{"compound": "clean (110) surface of tungsten", "system": "reaction Mo(CO)6 → Mo(CO)5* + CO* at a full inhibitor layer of bis(dimethylamino)dimethylsilane (bound by SiMe2(NMe2)2 → SiC4H12N* + C2H6N*; 1.3 per nm²), less one molecule per cell,, 1.48 nm² periodic slab, gas held at 10 Pa", "method": "transition-state theory on optB88-vdW//r²SCAN+rVV10", "remark": "not checked against measurements; an unconfirmed saddle; with estimated vibrations", "log10 of the site-normalized net reaction rate in s⁻¹ at 150 °C, with competing channels neglected": 4.1, "log10 of the site-normalized net reaction rate in s⁻¹ at 250 °C, with competing channels neglected": 3.8, "log10 of the site-normalized net reaction rate in s⁻¹ at 350 °C, with competing channels neglected": 3.3}
{"compound": "amorphous SiO2 with 4.1 OH per nm²", "system": "reaction O-H* + Ru(EtCp)2 → O-Ru(EtCp)* + EtCpH (Ru(EtCp)2 = bis(ethylcyclopentadienyl)ruthenium) at a full inhibitor layer of butanoic acid (bound by nPrCOOH + OH* → C4H7O2* + H2O; 3.4 per nm²), less one molecule per cell,, 1.45 nm² cell, gas at 10 Pa", "method": "transition-state theory on ωB97M-V//r²SCAN+rVV10", "remark": "not checked against measurements; an unconfirmed saddle; one patch of a glass that a learned potential made; the separated products may be too high; the slab has a lower form; with estimated vibrations", "log10 of the site-normalized net reaction rate in s⁻¹ at 150 °C, with competing channels neglected": -20.2, "log10 of the site-normalized net reaction rate in s⁻¹ at 250 °C, with competing channels neglected": -17.0, "log10 of the site-normalized net reaction rate in s⁻¹ at 350 °C, with competing channels neglected": -14.7}
{"compound": "amorphous Al2O3 with 7.2 OH per nm²", "system": "reaction O-H* + MoCl5 → O-MoCl4* + HCl at a full inhibitor layer of hexafluoroacetylacetone (enol) (bound by Hhfac + OH* → C5HO2F6* + H2O; 2.7 per nm²), 1.11 nm² cell, gas at 10 Pa", "method": "transition-state theory on rev-vdW-DF2//r²SCAN+rVV10", "remark": "not checked against measurements; one patch of a glass that a learned potential made; the slab has a lower form; with estimated vibrations", "log10 of the site-normalized net reaction rate in s⁻¹ at 250 °C, with competing channels neglected": -23.6, "log10 of the site-normalized net reaction rate in s⁻¹ at 400 °C, with competing channels neglected": -18.9, "log10 of the site-normalized net reaction rate in s⁻¹ at 550 °C, with competing channels neglected": -15.9}
{"compound": "amorphous HfO2 surface with an OH density of 6.7 nm⁻²", "system": "reaction O-H* + HfCp(OMe)3 → O-Hf(C5H5)(OMe)2* + MeOH (HfCp(OMe)3 = (cyclopentadienyl)trimethoxohafnium), 1.19 nm² periodic slab, gas held at 10 Pa", "method": "transition-state theory on ωB97M-V//r²SCAN+rVV10", "remark": "r2SCAN+rVV10 missed its lab check on sticking probabilities; includes a surface proton's move; one patch of a glass that a learned potential made", "log10 of the site-normalized net reaction rate in s⁻¹ at 150 °C, with competing channels neglected": 1.3, "log10 of the site-normalized net reaction rate in s⁻¹ at 250 °C, with competing channels neglected": 3.9, "log10 of the site-normalized net reaction rate in s⁻¹ at 350 °C, with competing channels neglected": 4.1, "log10 of the site-normalized net reaction rate in s⁻¹ at 450 °C, with competing channels neglected": 4.0}
{"compound": "clean (0001) surface of ruthenium", "system": "reaction Hf(NMe2)4 → C8H23HfN4* + H* (by C-H scission; Hf(NMe2)4 = tetrakis(dimethylamido)hafnium) at a full inhibitor layer of HCOOH (bound by HCOOH → CHO2* + ½ H2; 7.6 per nm²), less one molecule per cell,, 1.57 nm² periodic slab, gas held at 10 Pa", "method": "transition-state theory on r²SCAN+rVV10", "remark": "not checked against measurements; assumes that the H is carried off; the inhibitors move aside, over an unknown barrier; with estimated vibrations", "log10 of the site-normalized net reaction rate in s⁻¹ at 150 °C, with competing channels neglected": 0.1, "log10 of the site-normalized net reaction rate in s⁻¹ at 250 °C, with competing channels neglected": -1.2, "log10 of the site-normalized net reaction rate in s⁻¹ at 350 °C, with competing channels neglected": -2.1}
{"compound": "amorphous Si3N4 with 4.3 NH2 and 4.3 NH per nm²", "system": "reaction N-H* + Hf(OtBu)4 → N-Hf(OtBu)3* + tBuOH (Hf(OtBu)4 = tetrakis(tert-butoxo)hafnium) at a full inhibitor layer of acetylacetone (enol) (bound by Hacac + NH2* → C5H7O2* + NH3; 3.4 per nm²), less one molecule per cell,, 1.16 nm² cell, gas at 10 Pa", "method": "transition-state theory on r²SCAN+rVV10", "remark": "not checked against measurements; a higher saddle may lie on the way; crowded by its periodic images; its edge-sharing tetrahedra may be unusually reactive; one patch of a glass that a learned potential made; the slab has a lower form; with estimated vibrations", "log10 of the site-normalized net reaction rate in s⁻¹ at 150 °C, with competing channels neglected": -37.5, "log10 of the site-normalized net reaction rate in s⁻¹ at 250 °C, with competing channels neglected": -31.7, "log10 of the site-normalized net reaction rate in s⁻¹ at 350 °C, with competing channels neglected": -27.7}
{"compound": "clean (110) surface of molybdenum", "system": "reaction [C2H5O]* + Mo(NtBu)2(NMe2)2 → NMe2* + [C2H5O]Mo(NtBu)2(NMe2) (Mo(NtBu)2(NMe2)2 = bis(tert-butylimido)bis(dimethylamido)molybdenum) at a full inhibitor layer of ethanol (bound by EtOH → C2H5O* + ½ H2; 5.9 per nm²), less one molecule per cell,, 1.54 nm² periodic slab, gas held at 10 Pa", "method": "transition-state theory on r²SCAN+rVV10", "remark": "not checked against measurements; a lower path may exist; an unconfirmed saddle; the reference layer relaxed to a lower form; with estimated vibrations", "log10 of the site-normalized net reaction rate in s⁻¹ at 150 °C, with competing channels neglected": -28.9, "log10 of the site-normalized net reaction rate in s⁻¹ at 250 °C, with competing channels neglected": -24.6, "log10 of the site-normalized net reaction rate in s⁻¹ at 350 °C, with competing channels neglected": -21.7}
{"compound": "clean (100) surface of TiN", "system": "reaction WCl5 → WCl4* + Cl* at a full inhibitor layer of acetic acid (bound by AcOH → C2H3O2* + ½ H2; 5.6 per nm²), 1.78 nm² periodic slab, gas held at 10 Pa", "method": "transition-state theory on r²SCAN+rVV10", "remark": "not checked against measurements; a higher saddle may lie on the way; a product has no bond to the surface, and might desorb; each molecule is taken to wait as the bound ion; the adsorbed precursor is ionized, so this holds only at about one per cell; the product can fall back, so it assumes a further step that takes 1 s; with estimated vibrations", "log10 of the site-normalized net reaction rate in s⁻¹ at 250 °C, with competing channels neglected": -26.7, "log10 of the site-normalized net reaction rate in s⁻¹ at 400 °C, with competing channels neglected": -24.0, "log10 of the site-normalized net reaction rate in s⁻¹ at 550 °C, with competing channels neglected": -22.3}